First-principles data

With MACE-MPA-0 (machine-learned potential), we obtain for monoclinic ruthenium platinum nickel germanide Ru2PtNiGe4 (Pm) (-1% [100] uniaxial strain) an energy relative to the unstrained cell of 0.520 meV/atom and a uniaxial stress, positive in tension of -1.086 GPa.
With LDA, we obtain for a nanosheet of FeInO2Cl2 a largest spin moment on one atom of 3.534 μB.
Calculations on hexagonal intermetallic Co3Au3Sn2 (P-6m2) (ε_biax = +3% in the (0001) plane) with PET-OMat-S (machine-learned potential) yield a volume of 17 Å³ per atom.
Calculations on rhombohedral MgSiSb2 (R-3m) with PET-MAD-S 1.6 (machine-learned potential) yield an energy of formation of 0.1 eV per atom.
With HSE06@PBE, we obtain for monoclinic yttrium hafnium oxide Y2Hf2O7 (C2/m) a theoretical band gap of 6.0 eV.
Calculations on orthorhombic ordered TiSi0.5Ge1.5 (C222_1) with WC yield a density of states within about 0.4 eV of the Fermi level of 0.366 states/eV per atom.
With SevenNet-0 (machine-learned potential), we obtain for cubic intermetallic Ir2Cu (Fm-3m) an energy of formation of 0.8 eV per atom.
With r2SCAN, we obtain for monoclinic ordered Si0.5Ge2.5N4 (Pm) (+0.75% [001] uniaxial strain) a theoretical band gap of 3.0 eV.